Simulation summary

AlN, S-Zn pair (S(N)–Zn(Al)), charge +1, spin 1/2, about Cs symmetry, nucleus: N with 3 Al at 1.91 Å and 1 Zn at 2.14 Å, with the most spin
functional: hybrid DFT (HSE06)
¹⁴N HFC principal value Aii (lowest in magnitude): -12.1 MHz
¹⁴N principal hyperfine coupling constant (middle by magnitude): -12.1 MHz
¹⁴N HFC tensor principal value of greatest magnitude: 73.8 MHz
core contribution to A_iso(¹⁴N): -28.6 MHz

alpha-quartz GeO2 (P3121, trigonal), N-Y pair (N(O)–Y(Ge)), charge 0, spin 1, about C1 symmetry, nucleus: N with 1 Ge at 1.87 Å and 1 Y at 2.56 Å, part of the defect and with the most spin
functional: hybrid DFT (HSE06)
¹⁴N HFC principal value Aii (lowest in magnitude): -27.5 MHz
¹⁴N principal hyperfine coupling constant (middle by magnitude): 38.7 MHz
¹⁴N HFC tensor principal value of greatest magnitude: 39.3 MHz
core contribution to A_iso(¹⁴N): -45.0 MHz